First-principles data

Zr6Sn2O in P4/mnc by r²SCAN → energy of formation -0.93 eV/atom
(1 0 1) LiPb<sub>3</sub> surface in I4/mmm by r²SCAN → surface energy 0.37 J/m2